DFT results

When Rb3AsO3 in P213 is calculated with r2SCAN meta-GGA, the mean Bader charge (Rb) is 0.83 e, the mean Bader charge (As) is 1.55 e and the mean Bader charge (O) is -1.35 e.